compound  case  functional  theoretical E$_{g}$^dir [eV]  elastic strain energy [meV per atom]  average in-plane stress (σ$_{xx}$ + σ$_{yy}$)/2 (tensile > 0) [GPa]  measured
zinc-blende InP  -2% isotropic strain within the (110) plane  HSE06 hybrid DFT  1.408  8.939  -2.816  unstrained InP (sphalerite, F-43m): band gap 1.35 eV (at Γ)